Relaxed structures from a DFT study of an ordered monolayer of the thiol C11H24OS (R-SH → RS* + H*, R = 11-hydroxyundecyl, H* on a surface anion) on bare rutile SnO2(110)

They can include metastable forms, forms that only their symmetry keeps from distorting, and reference structures, such as a clean host or a free molecule. Many lattices were held, and may come from another functional. Learned potentials proposed many of the starting structures, and made any amorphous part.

A slab (22 C, 48 H, 34 O, 2 S and 16 Sn atoms), relaxed in rev-vdW-DF2 with the first 24 atoms held:
122
Lattice="5.2423 3.6658 0 -3.8451 5.4987 0 0 0 48" pbc="T T F"
O 0.697 4.582 1
O 3.318 6.415 1
Sn -0.614 3.666 2.164
Sn 2.007 5.498 2.164
O 0.594 1.937 2.285
O 3.216 3.77 2.285
O -1.823 5.394 2.286
O 0.799 7.226 2.286
Sn 2.619 1.833 2.57
Sn 5.24 3.666 2.57
O 0.697 4.582 3.616
O 3.318 6.415 3.616
O 2.619 1.833 4.556
O 5.24 3.666 4.556
Sn 0.696 4.582 5.634
Sn 3.317 6.415 5.634
O 0.139 2.589 5.745
O 2.76 4.421 5.745
O -1.367 4.743 5.744
O 1.254 6.576 5.744
Sn 1.308 0.917 5.898
Sn 3.93 2.749 5.898
O 2.619 1.833 7.166
O 5.24 3.666 7.166
O 0.692 4.587 7.818
O 3.318 6.413 7.818
Sn -0.617 3.669 9.148
Sn 2.004 5.501 9.149
Sn 2.619 1.833 9.219
O 0.565 1.985 9.227
Sn 5.236 3.672 9.219
O 3.181 3.814 9.225
O -1.798 5.353 9.235
O 0.829 7.189 9.236
O 0.696 4.584 10.528
O 3.32 6.414 10.527
O 5.222 3.691 11.292
O -1.222 7.324 11.292
Sn 1.306 0.921 12.555
O 0.148 2.577 12.62
Sn 3.925 2.754 12.555
O 2.766 4.409 12.605
Sn 0.679 4.606 12.621
O -1.383 4.763 12.589
Sn 3.326 6.402 12.618
O 1.239 6.597 12.602
O 2.612 1.846 13.98
O -3.837 5.486 13.975
H 2.178 2.488 14.594
H -3.384 4.86 14.592
S 0.833 4.348 15.139
S 3.133 6.643 15.128
H -0.097 1.792 15.675
H 0.431 6.641 15.731
H 3.698 4.42 15.868
H -1.038 5.639 15.948
C -1.123 1.752 16.063
C 0.048 5.686 16.115
C -1.144 2.099 17.556
C 0.408 5.518 17.597
H 0.96 2.562 17.685
H -1.481 3.143 17.688
H 1.293 4.865 17.689
H 1.524 7.36 17.757
H -0.411 4.995 18.123
H 3.354 5.137 18.076
H 0.57 0.907 18.192
C 0.218 1.956 18.24
C 0.723 6.836 18.314
H -0.158 7.506 18.297
C 0.145 2.432 19.69
H -0.396 3.399 19.717
H 2.125 3.299 19.772
H 1.931 5.774 19.753
C 1.177 6.586 19.754
H -2.623 4.53 19.856
H -0.477 1.729 20.279
H 0.324 6.2 20.347
H 2.031 1.657 20.432
C 1.492 2.621 20.38
C 1.778 7.8 20.461
H 1.029 8.612 20.515
H 0.76 4.158 21.705
C 1.322 3.205 21.78
H 3.033 6.653 21.797
C 2.281 7.464 21.867
H 3.259 4.161 21.969
H -1.513 5.4 22.03
H 0.682 2.527 22.379
C 2.621 3.458 22.542
H 1.442 7.049 22.462
H 3.194 2.516 22.63
C -2.354 4.983 22.619
H -3.106 5.791 22.699
H 1.751 4.965 23.806
H -1.093 3.808 23.92
C 2.336 4.031 23.926
C -1.856 4.606 24.014
H -0.467 6.256 24.22
H 4.239 5.02 24.27
H 1.672 3.331 24.47
H -2.691 4.16 24.59
C 3.553 4.332 24.803
C -1.265 5.768 24.817
H 4.123 3.403 24.997
H -2.044 6.539 24.979
H 2.487 5.865 25.853
H 0.092 4.548 25.967
C 3.081 4.968 26.107
C -0.692 5.304 26.156
H 0.692 6.958 26.432
H -0.342 2.387 26.575
H 2.394 4.279 26.631
H -1.476 4.799 26.748
C -0.079 6.409 27.01
C -1.088 1.745 27.081
H -0.857 7.148 27.29
H -0.559 0.879 27.523
O 3.469 6.16 28.108
O 0.482 5.855 28.205
H 1.447 6.031 28.236
H -1.126 2.945 28.682

A slab (22 C, 48 H, 34 O, 2 S and 16 Sn atoms), relaxed in rev-vdW-DF2 with the first 24 atoms held:
122
Lattice="-6.4663 3.6658 0 -5.2423 -3.6658 0 0 0 48" pbc="T T F"
O -7.167 -0.917 1
O -4.546 0.916 1
Sn -5.856 0 2.164
Sn -3.235 1.833 2.164
O -4.648 -1.729 2.285
O -9.686 -0.105 2.286
O -2.027 0.104 2.285
O -7.065 1.728 2.286
Sn -2.623 -1.833 2.57
Sn -0.002 0 2.57
O -7.167 -0.917 3.616
O -4.546 0.916 3.616
O -2.624 -1.833 4.556
O -0.003 0 4.556
Sn -7.167 -0.917 5.634
Sn -4.546 0.916 5.634
O -5.103 -1.077 5.745
O -9.231 -0.756 5.744
O -2.482 0.756 5.745
O -6.61 1.077 5.744
Sn -3.934 -2.749 5.898
Sn -1.313 -0.916 5.898
O -2.623 -1.833 7.166
O -0.002 0 7.166
O -7.179 -0.909 7.777
O -4.548 0.911 7.778
Sn -5.842 0.009 9.088
Sn -3.255 1.815 9.09
Sn -2.627 -1.838 9.24
O -4.687 -1.686 9.191
O -9.662 -0.163 9.22
O -2.06 0.149 9.196
O -7.028 1.682 9.224
Sn -0.007 0 9.27
O -7.162 -0.93 10.382
O -4.536 0.891 10.536
O -2.662 -1.803 11.283
O -5.256 -3.648 11.366
Sn -7.19 -0.898 12.359
O -9.193 -0.745 12.64
O -6.644 1.039 12.611
Sn -3.919 -2.722 12.691
O -5.201 -1.095 12.742
Sn -1.355 -0.929 12.668
O -2.444 0.825 12.679
Sn -4.543 0.897 12.704
O -2.667 -1.772 13.949
O -6.452 3.621 14.047
H -5.992 2.931 14.621
S -4.602 1.273 15.193
H -5.023 -1.081 15.547
H -2.19 -0.981 15.529
H -6.551 -0.15 15.51
C -5.516 -0.161 15.9
S -1.776 -0.958 16.833
H -8.452 0.289 16.82
H -10.03 1.099 16.757
C -9.039 1.122 17.243
C -5.531 -0.112 17.433
H -7.198 -1.497 17.582
H -5.618 -2.258 17.664
H -4.49 -0.022 17.799
H -6.068 0.796 17.766
C -6.185 -1.375 18.013
H -10.826 -0.386 18.72
H -9.245 -1.167 18.797
C -9.163 0.996 18.753
H -3.274 -1.812 19.145
C -9.824 -0.308 19.186
H -8.159 1.073 19.214
C -6.282 -1.423 19.545
H -2.695 0.848 19.605
H -1.113 0.083 19.681
H -6.856 -0.553 19.913
H -5.27 -1.322 19.986
C -1.689 0.949 20.057
C -9.947 -0.404 20.703
H -6.388 1.907 20.74
H -4.817 1.105 20.797
H -10.512 0.469 21.081
H -8.939 -0.325 21.157
C -5.375 1.979 21.183
H -1.933 -1.316 21.639
H -3.5 -0.506 21.604
C -1.808 0.847 21.581
H -6.042 -2.752 22.036
H -7.613 -1.951 21.973
C -2.485 -0.448 22.047
C -5.475 1.896 22.704
H -5.642 -0.256 22.791
H -7.192 0.586 22.783
H -4.458 1.954 23.14
H -6.014 2.784 23.085
C -6.166 0.629 23.2
H -4.314 -1.897 23.592
C -2.592 -0.587 23.568
H -9.234 0.921 23.578
C -3.29 -1.874 24.017
H -1.578 -0.55 24.011
H -3.133 0.286 23.98
H -6.462 -1.626 24.697
C -6.228 0.519 24.723
H -7.979 -0.742 24.857
H -5.2 0.547 25.135
H -6.739 1.405 25.145
C -6.926 -0.754 25.197
C -3.368 -2.041 25.538
H -10.046 -0.526 25.489
H -5.123 -3.32 25.559
H -3.887 -1.177 25.989
C -10.552 0.341 25.954
H -8.818 1.61 25.974
H -2.328 0.692 26.308
C -6.863 -0.961 26.711
H -5.806 -1.003 27.026
C -7.532 -2.261 27.154
H -7.311 -0.103 27.241
O -10.547 0.138 27.367
H -3.322 1.587 27.502
H -4.963 -3.273 27.729
O -1.498 0.832 28.226
H -1.99 0.087 28.619

A slab (22 C, 48 H, 34 O, 2 S and 16 Sn atoms), relaxed in rev-vdW-DF2 with the first 24 atoms held:
122
Lattice="-6.4663 3.6658 0 -5.2423 -3.6658 0 0 0 48" pbc="T T F"
O -7.167 -0.917 1
O -4.546 0.916 1
Sn -5.856 0 2.164
Sn -3.235 1.833 2.164
O -4.648 -1.729 2.285
O -9.686 -0.105 2.286
O -2.027 0.104 2.285
O -7.065 1.728 2.286
Sn -2.623 -1.833 2.57
Sn -0.002 0 2.57
O -7.167 -0.917 3.616
O -4.546 0.916 3.616
O -2.624 -1.833 4.556
O -0.003 0 4.556
Sn -7.167 -0.917 5.634
Sn -4.546 0.916 5.634
O -5.103 -1.077 5.745
O -9.231 -0.756 5.744
O -2.482 0.756 5.745
O -6.61 1.077 5.744
Sn -3.934 -2.749 5.898
Sn -1.313 -0.916 5.898
O -2.623 -1.833 7.166
O -0.002 0 7.166
O -7.18 -0.901 7.826
O -4.558 0.932 7.828
Sn -5.252 -3.656 9.209
Sn -8.48 -1.825 9.163
Sn -2.631 -1.824 9.212
O -4.685 -1.68 9.204
Sn -5.867 0.003 9.163
O -2.061 0.154 9.205
O -9.664 -0.141 9.26
O -7.04 1.694 9.26
O -4.531 0.891 10.536
O -7.158 -0.934 10.563
O -5.292 -3.595 11.281
O -2.67 -1.771 11.274
Sn -3.957 -2.727 12.536
Sn -1.327 -0.886 12.531
O -9.272 -0.725 12.547
O -6.632 1.12 12.539
Sn -4.563 0.933 12.617
O -5.112 -1.071 12.727
Sn -7.206 -0.868 12.693
O -2.491 0.764 12.718
O -9.006 1.724 13.89
O -5.272 -3.631 13.989
H -2.903 -1.412 14.632
H -6.067 3.072 14.617
S -4.774 1.222 15.159
H -4.35 -1.084 15.336
S -7.12 -1.044 15.257
H -2.838 -0.058 15.642
H -7.557 1.261 15.795
C -3.911 -0.22 15.865
H -9.038 0.253 15.912
C -7.967 0.309 16.158
H -4.044 -2.631 17.221
H -5.663 -1.935 17.21
C -4.09 -0.466 17.372
C -4.671 -1.845 17.685
C -7.784 0.227 17.68
H -4.732 0.312 17.814
H -7.934 -1.9 17.946
H -3.11 -0.364 17.871
H -6.71 0.267 17.936
H -9.483 -1.063 17.97
H -8.229 1.151 18.102
C -8.436 -0.993 18.325
H -1.276 0.288 19.102
H -6.206 3.078 19.062
C -4.782 -2.096 19.181
C -5.499 -3.395 19.535
H -3.772 -2.096 19.636
H -5.318 -1.25 19.653
C -8.425 -1.009 19.858
H -3.388 0.512 20.034
H -4.919 1.384 20.038
H -7.381 -0.971 20.227
H -8.914 -0.095 20.245
C -3.882 1.419 20.428
C -0.345 0.061 21.043
H -7.061 1.575 21.008
H -2.112 -1.187 21.056
H -6.082 -2.727 21.501
H -11.029 0.043 21.465
C -7.549 2.459 21.463
H -4.172 -0.823 21.998
H -5.69 0.074 22.029
C -3.928 1.326 21.954
C -4.659 0.07 22.436
H -2.896 1.328 22.358
H -4.419 2.224 22.372
H -7.84 0.152 23.014
H -9.362 1.049 23.039
C -7.604 2.3 22.981
H -1.625 -0.475 23.419
C -8.332 1.042 23.448
H -6.572 2.295 23.381
H -4.994 -2.232 23.872
H -6.497 -1.324 24.017
C -4.718 -0.092 23.955
C -5.453 -1.363 24.384
H -3.689 -0.113 24.363
H -5.205 0.789 24.412
H -10.143 -0.363 24.896
C -8.399 0.913 24.973
H -8.613 -1.247 25.102
C -9.163 -0.333 25.402
H -7.377 0.89 25.398
H -8.892 1.801 25.404
H -0.56 -0.051 25.53
C -5.437 -1.615 25.892
H -1.965 0.811 26.196
C -6.107 -2.941 26.263
H -4.393 -1.649 26.251
H -5.916 -0.782 26.438
O -9.472 -0.375 26.805
H -8.645 -0.376 27.323
H -11.335 0.066 27.614
O -0.581 0.296 27.59

A slab (22 C, 48 H, 50 O, 2 S and 24 Sn atoms), relaxed in rev-vdW-DF2 with the first 36 atoms held:
146
Lattice="-9.0874 1.8329 0 1.2239 -7.3316 0 0 0 48" pbc="T T F"
O -0.701 -4.583 1
O -7.167 -0.917 1
O -4.546 0.916 1
Sn -2.011 -5.499 2.164
Sn 0.61 -3.666 2.164
Sn -5.856 0 2.164
O -5.841 -5.604 2.286
O -3.22 -3.771 2.286
O -7.269 -3.562 2.285
O -0.599 -1.938 2.286
O -4.648 -1.729 2.285
O -2.027 0.104 2.285
Sn -5.245 -3.666 2.57
Sn -2.623 -1.833 2.57
Sn -0.002 0 2.57
O -0.701 -4.583 3.616
O -7.167 -0.917 3.616
O -4.546 0.916 3.616
O -5.245 -3.666 4.556
O -2.624 -1.833 4.556
O -0.003 0 4.556
Sn -0.701 -4.582 5.634
Sn -7.167 -0.917 5.634
Sn -4.546 0.916 5.634
O -1.258 -6.576 5.745
O -2.765 -4.422 5.744
O -7.725 -2.91 5.745
O -0.144 -2.589 5.744
O -5.103 -1.077 5.745
O -6.61 1.077 5.744
Sn -6.555 -4.582 5.898
Sn -3.934 -2.749 5.898
Sn -1.313 -0.916 5.898
O -5.245 -3.666 7.166
O -2.623 -1.833 7.166
O -0.002 0 7.166
O -7.177 -0.895 7.746
O -3.304 -6.371 7.786
O -0.754 -4.575 7.789
Sn 0.582 -3.67 9.051
O -7.308 -3.502 9.12
Sn -5.838 0.024 9.051
Sn 1.212 -7.313 9.242
O -5.812 -5.642 9.204
Sn -2.016 -5.487 9.199
O -0.571 -1.974 9.208
O -4.681 -1.678 9.177
O -2.068 0.163 9.152
O -3.199 -3.8 9.272
Sn -5.262 -3.656 9.253
Sn -2.626 -1.813 9.255
O -7.144 -0.953 10.339
O -0.648 -4.585 10.516
O -4.556 0.877 10.501
O 1.157 -7.208 11.271
O -5.353 -3.612 11.324
O -2.633 -1.728 11.318
Sn -7.179 -0.881 12.323
O -2.791 -4.393 12.454
O -0.105 -2.526 12.498
O -6.667 1.072 12.454
Sn -3.358 -6.392 12.635
Sn -3.946 -2.727 12.554
O -5.169 -1.089 12.636
O -1.307 -6.532 12.681
Sn -6.623 -4.574 12.693
Sn -0.711 -4.534 12.654
Sn -1.287 -0.832 12.677
O -7.696 -2.793 12.777
O 1.215 -7.304 13.977
O -5.185 -3.674 13.992
O -2.645 -1.836 13.963
H -2.154 -2.555 14.507
H -4.703 -4.33 14.583
S -1.094 -4.191 15.11
S -5.199 1.01 15.063
H -8.251 -0.85 15.183
H -7.145 -3.091 15.325
H -2.936 0.205 15.409
C 0.431 -3.47 15.844
H -4.617 -1.667 15.889
C -3.813 0.323 16.06
C -7.601 -2.668 16.232
H 0.208 -6.207 16.575
H -6.505 -5.179 16.633
H 0.055 -2.945 16.74
H -2.25 -1.866 16.735
C -4.232 -1.001 16.682
H -2.335 -6.253 16.819
H -6.796 -2.121 16.757
C -8.103 -3.806 17.118
H -3.964 -3.674 17.181
C -3.099 -1.707 17.427
H -5.072 -0.824 17.38
C -6.988 -4.764 17.539
H -0.379 -0.995 17.84
H 0.5 -5.218 18.021
H -1.663 -4.081 18.01
C -3.558 -3.047 17.999
H -7.038 0.112 18.031
H -6.204 -4.206 18.085
H -2.717 -1.061 18.24
C -8.717 1.418 18.411
H -3.502 -5.724 18.629
C -2.467 -3.826 18.728
H -4.402 -2.868 18.694
C -7.613 0.484 18.904
H 0.264 -3.137 19.084
H -1.122 -6.209 19.302
H -0.169 -0.001 19.285
C -2.981 -5.105 19.387
H -6.389 -1.929 19.382
H -2 -3.18 19.495
H -6.896 1.051 19.525
C -8.134 -0.708 19.709
H -4.166 -0.482 19.955
C -1.887 -5.935 20.055
H -3.746 -4.851 20.143
C -7.016 -1.603 20.236
H -8.176 -3.433 20.36
H -5.736 -3.998 20.502
H 0.351 -2.171 20.562
H -1.789 -0.982 20.657
C -3.648 0.131 20.718
H -1.368 -5.315 20.81
H -6.36 -1.004 20.893
C -7.489 -2.846 20.995
H -3.678 -2.559 21.151
C -6.299 -3.709 21.409
C -2.575 -0.727 21.393
H -4.425 0.406 21.456
H -8.51 1.695 21.624
H -1.397 -3.239 21.905
H -8.068 -2.539 21.888
H -5.617 -3.095 22.021
C -3.179 -2.009 21.967
C -6.611 -4.974 22.192
H -2.074 -0.146 22.192
O -5.423 -5.741 22.444
C -2.184 -2.942 22.625
H -4.703 -5.122 22.696
H -3.962 -1.75 22.702
H -7.121 -4.72 23.145
O -2.911 -4.114 23.074
H -2.292 -4.71 23.533
H -1.693 -2.451 23.487

A slab (22 C, 48 H, 50 O, 2 S and 24 Sn atoms), relaxed in rev-vdW-DF2 with the first 36 atoms held:
146
Lattice="-9.0874 1.8329 0 1.2239 -7.3316 0 0 0 48" pbc="T T F"
O -0.701 -4.583 1
O -7.167 -0.917 1
O -4.546 0.916 1
Sn -2.011 -5.499 2.164
Sn 0.61 -3.666 2.164
Sn -5.856 0 2.164
O -5.841 -5.604 2.286
O -3.22 -3.771 2.286
O -7.269 -3.562 2.285
O -0.599 -1.938 2.286
O -4.648 -1.729 2.285
O -2.027 0.104 2.285
Sn -5.245 -3.666 2.57
Sn -2.623 -1.833 2.57
Sn -0.002 0 2.57
O -0.701 -4.583 3.616
O -7.167 -0.917 3.616
O -4.546 0.916 3.616
O -5.245 -3.666 4.556
O -2.624 -1.833 4.556
O -0.003 0 4.556
Sn -0.701 -4.582 5.634
Sn -7.167 -0.917 5.634
Sn -4.546 0.916 5.634
O -1.258 -6.576 5.745
O -2.765 -4.422 5.744
O -7.725 -2.91 5.745
O -0.144 -2.589 5.744
O -5.103 -1.077 5.745
O -6.61 1.077 5.744
Sn -6.555 -4.582 5.898
Sn -3.934 -2.749 5.898
Sn -1.313 -0.916 5.898
O -5.245 -3.666 7.166
O -2.623 -1.833 7.166
O -0.002 0 7.166
O -4.537 0.899 7.747
O -0.651 -4.585 7.789
O -7.186 -0.957 7.786
Sn -1.984 -5.49 9.052
O -3.182 -3.825 9.123
Sn -5.875 -0.021 9.052
O -5.808 -5.651 9.178
Sn 0.613 -3.673 9.2
O -0.559 -1.992 9.153
Sn -2.614 -1.847 9.242
O -4.677 -1.687 9.197
O -2.055 0.145 9.201
Sn -5.228 -3.672 9.252
O -7.291 -3.527 9.267
Sn 0 -0.016 9.256
O -3.344 -6.375 10.339
O -0.753 -4.576 10.516
O -7.156 -0.875 10.498
O -5.139 -3.713 11.323
O -2.56 -1.948 11.272
O 0.005 -0.096 11.319
Sn -4.535 0.889 12.324
O -5.045 -1.065 12.445
O -1.298 -6.629 12.506
O -7.698 -2.931 12.455
Sn -6.544 -4.597 12.555
Sn -7.13 -0.933 12.632
O -6.545 1.096 12.631
Sn -0.691 -4.62 12.655
Sn -3.867 -2.75 12.692
O -0.093 -2.622 12.677
Sn -1.341 -0.992 12.68
O -2.795 -4.53 12.775
O -7.848 -5.484 13.965
O -5.302 -3.654 13.991
O -2.62 -1.852 13.977
H 0.75 -6.597 14.508
H -5.781 -2.998 14.585
S -0.298 -4.944 15.112
S -6.491 -0.999 15.055
H -2.247 -6.424 15.222
H -3.327 -4.171 15.351
H -8.745 -0.182 15.422
H -5.829 -5.644 15.864
C -1.825 -5.635 15.869
C -7.86 -0.298 16.063
C -2.865 -4.589 16.258
H -1.581 -2.879 16.564
H 0.906 -7.257 16.74
H -3.958 -2.08 16.676
C -7.429 1.03 16.668
H -1.446 -6.154 16.768
H -3.669 -5.122 16.798
H -8.108 -1.046 16.832
C -2.343 -3.446 17.128
H -6.448 -3.624 17.173
C -7.326 -5.588 17.423
H -6.579 0.856 17.354
C -3.451 -2.489 17.572
H -2.203 -0.749 17.837
H 0.34 -5.04 17.999
C -6.858 -4.249 17.992
H -1.838 -3.862 18.021
H -4.22 -3.048 18.138
H -4.63 -0.039 18.089
H -8.926 1.101 18.241
C -2.933 -1.333 18.428
H -6.892 -1.579 18.637
H -6.014 -4.431 18.687
C -7.947 -3.467 18.719
C -4.031 -0.406 18.948
H -1.608 -5.939 19.096
H -0.186 -2.897 19.273
H -2.366 -1.74 19.288
H -4.044 -5.342 19.446
C -7.431 -2.193 19.386
H 0.668 -5.948 19.481
H -4.729 -0.978 19.586
C -2.277 -6.54 19.739
C -8.526 -1.351 20.039
H -7.437 0.51 19.966
H -6.679 -2.456 20.152
C -3.391 -5.653 20.287
H -2.256 -3.805 20.361
H -4.7 -3.282 20.567
H -0.711 -0.752 20.632
H -2.876 0.43 20.579
C -7.98 -0.098 20.716
H 0.02 -3.795 20.784
H -4.023 -6.255 20.965
C -2.914 -4.396 21.022
H -6.599 -4.791 21.232
C 0.043 -1.057 21.382
C -4.105 -3.546 21.461
H -7.224 -0.392 21.467
H -3.121 -1.612 21.619
H 0.264 -5.739 21.827
H -2.303 -4.685 21.9
C -7.184 -5.313 22.007
H -4.757 -4.161 22.103
C -3.79 -2.261 22.209
H -0.497 -1.642 22.15
O -4.978 -1.488 22.454
C 0.926 -6.149 22.607
H -5.723 -2.101 22.644
H -6.464 -5.629 22.787
O -7.477 -3.166 23.176
H -3.271 -2.489 23.164
H 0.283 -6.62 23.373
H -7.204 -3.397 24.082

A slab (22 C, 48 H, 50 O, 2 S and 24 Sn atoms), relaxed in rev-vdW-DF2 with the first 36 atoms held:
146
Lattice="7.8635 5.4987 0 -3.8451 5.4987 0 0 0 48" pbc="T T F"
O 0.697 4.582 1
O 3.318 6.415 1
O 5.939 8.248 1
Sn -0.614 3.666 2.164
Sn 2.007 5.498 2.164
Sn 4.628 7.331 2.164
O 0.594 1.937 2.285
O 3.216 3.77 2.285
O -1.823 5.394 2.286
O 5.837 5.603 2.285
O 0.799 7.226 2.286
O 3.42 9.059 2.286
Sn 2.619 1.833 2.57
Sn 5.24 3.666 2.57
Sn 7.861 5.499 2.57
O 0.697 4.582 3.616
O 3.318 6.415 3.616
O 5.939 8.248 3.616
O 2.619 1.833 4.556
O 5.24 3.666 4.556
O 7.861 5.499 4.556
Sn 0.696 4.582 5.634
Sn 3.317 6.415 5.634
Sn 5.939 8.248 5.634
O 0.139 2.589 5.745
O 2.76 4.421 5.745
O -1.367 4.743 5.744
O 5.381 6.254 5.745
O 1.254 6.576 5.744
O 3.875 8.409 5.744
Sn 1.308 0.917 5.898
Sn 3.929 2.749 5.898
Sn 6.551 4.582 5.898
O 2.619 1.833 7.166
O 5.24 3.666 7.166
O 7.861 5.499 7.166
O -1.939 2.773 7.746
O 0.716 4.626 7.787
O 3.268 6.411 7.787
Sn 4.6 7.326 9.049
O 0.559 1.997 9.128
Sn -0.597 3.691 9.054
O 5.791 5.657 9.124
O 3.181 3.821 9.217
O -1.794 5.357 9.207
Sn 1.999 5.509 9.194
Sn 7.849 5.515 9.238
O 3.445 9.02 9.199
Sn 2.601 1.843 9.262
Sn 5.237 3.685 9.258
O 0.818 7.198 9.271
O 5.961 8.214 10.338
O 0.689 4.544 10.504
O 3.355 6.417 10.504
O 2.513 1.886 11.337
O 5.238 3.781 11.33
O 7.787 5.589 11.266
Sn -1.93 2.772 12.323
O -1.418 4.733 12.464
O 1.221 6.606 12.451
O 3.921 8.468 12.487
Sn 3.913 2.786 12.559
Sn 0.667 4.604 12.642
Sn 3.294 6.473 12.63
Sn 1.232 0.897 12.685
O 0.07 2.602 12.651
O 2.742 4.451 12.684
Sn 6.583 4.654 12.7
O 5.377 6.337 12.691
O 5.219 3.659 13.985
O -3.836 5.488 13.995
O -1.205 7.341 13.981
H 1.875 8.452 14.53
H -0.732 6.715 14.603
H 5.416 7.331 14.893
S 0.122 4.737 15.086
S 3.034 6.828 15.094
H 2.319 3.771 15.485
C 4.635 7.588 15.629
H 4.518 8.683 15.662
H 0.508 1.981 15.827
C 1.425 3.919 16.106
H 4.603 5.01 16.264
H 6.33 5.371 16.364
C 0.875 2.608 16.66
H 1.688 4.631 16.907
C 5.366 5.506 16.892
H -1.138 6.946 16.881
C 5.035 6.994 16.978
H -0.01 2.842 17.281
H -3.217 5.525 17.328
H 5.898 7.564 17.367
C 1.86 1.792 17.505
H 0.842 8.423 17.487
H 2.597 8.54 17.6
H 4.212 7.148 17.699
C -2.696 6.086 18.129
C 1.661 8.798 18.131
H -1.104 4.623 18.216
H 2.296 2.424 18.303
C 5.393 4.815 18.25
H 0.839 6.227 18.685
H 0.353 0.965 18.802
H 4.462 5.059 18.798
C -1.806 5.12 18.913
H 6.223 5.207 18.868
H 2.592 6.257 18.871
H 4.559 9.061 18.955
C 1.648 6.563 19.362
C 1.613 8.084 19.478
H -1.186 5.68 19.634
H -1.112 2.516 19.689
C -2.624 4.068 19.666
H 0.912 3.925 19.922
H 0.693 8.387 20.015
H 2.659 4.132 20.054
H 2.457 8.424 20.106
H 4.531 7.001 20.346
C -1.793 3.016 20.405
H 4.586 10.082 20.398
C 1.703 4.335 20.578
C 1.531 5.846 20.706
H 2.754 1.998 20.912
H 6.658 5.857 21.07
C 5.204 7.46 21.095
H -1.149 3.515 21.152
H 0.558 6.07 21.181
H 2.298 6.242 21.399
H 1.127 1.545 21.467
H 4.389 4.9 21.631
C 2.031 2.112 21.747
C 5.986 6.349 21.799
H 4.546 7.958 21.833
C 1.717 3.599 21.918
H 2.49 9.053 22.33
C 5.053 5.303 22.415
H 0.763 3.738 22.456
H 2.5 4.041 22.558
H 6.639 6.782 22.58
O -1.303 6.988 22.929
C 5.781 4.141 23.078
H 4.398 5.793 23.162
H -0.467 7.452 23.159
O 1.034 8.695 23.701
H 2.666 10.007 23.824
H 4.471 3.629 24.474

A slab (11 C, 24 H, 33 O, 1 S and 16 Sn atoms), relaxed in rev-vdW-DF2 with the first 24 atoms held:
85
Lattice="-6.4663 3.6658 0 -5.2423 -3.6658 0 0 0 48" pbc="T T F"
O -7.167 -0.917 1
O -4.546 0.916 1
Sn -5.856 0 2.164
Sn -3.235 1.833 2.164
O -4.648 -1.729 2.285
O -9.686 -0.105 2.286
O -2.027 0.104 2.285
O -7.065 1.728 2.286
Sn -2.623 -1.833 2.57
Sn -0.002 0 2.57
O -7.167 -0.917 3.616
O -4.546 0.916 3.616
O -2.624 -1.833 4.556
O -0.003 0 4.556
Sn -7.167 -0.917 5.634
Sn -4.546 0.916 5.634
O -5.103 -1.077 5.745
O -9.231 -0.756 5.744
O -2.482 0.756 5.745
O -6.61 1.077 5.744
Sn -3.934 -2.749 5.898
Sn -1.313 -0.916 5.898
O -2.623 -1.833 7.166
O -0.002 0 7.166
O -7.146 -0.949 7.763
O -4.534 0.9 7.765
Sn -5.831 -0.001 9.076
Sn -3.243 1.806 9.08
O -4.667 -1.69 9.229
O -9.64 -0.164 9.151
O -2.057 0.134 9.227
O -7.026 1.665 9.151
Sn -6.456 3.647 9.247
Sn -9.076 1.811 9.282
O -7.183 -0.891 10.362
O -4.561 0.933 10.504
O -6.394 3.559 11.279
O -9.041 1.753 11.363
Sn -7.133 -0.966 12.342
O -2.432 0.75 12.486
O -5.124 -1.123 12.551
O -9.122 -0.782 12.731
Sn -10.406 0.847 12.694
Sn -4.523 0.89 12.666
O -6.623 0.965 12.721
Sn -7.716 2.725 12.693
O -2.643 -1.807 14.024
O -6.443 3.621 13.963
H -3.15 -1.099 14.559
H -7.659 -1.696 14.838
S -4.34 0.497 15.133
H -9.699 -0.312 15.719
H -7.439 0.706 15.671
C -3.065 1.697 15.691
C -8.9 -0.734 16.353
H -2.412 1.144 16.383
C -7.83 0.322 16.632
H -7.145 3.067 16.6
H -2.819 -1.785 17.024
H -6.967 -0.14 17.147
H -9.386 -1.043 17.297
C -8.349 1.49 17.47
H -5.477 -1.999 17.618
C -7.334 2.626 17.599
H -6.362 2.209 17.925
H -2.317 0.405 18.319
H -8.626 1.123 18.479
C -5.587 -2.426 18.635
C -1.301 0.049 18.58
H -4.946 0.253 18.62
H -4.576 -2.773 18.922
H -7.052 -0.983 19.309
H -4.494 2.537 19.502
C -6.041 -1.33 19.599
H -1.411 -0.393 19.592
C -5.091 -0.134 19.649
H -4.096 -0.474 19.993
H -6.599 1.309 20.216
C -4.662 2.199 20.547
H -6.15 -1.75 20.619
C -5.593 0.993 20.554
H -3.678 1.93 20.965
H -11.286 -0.173 21.091
O -10.368 -0.375 21.353
H -5.71 0.63 21.59
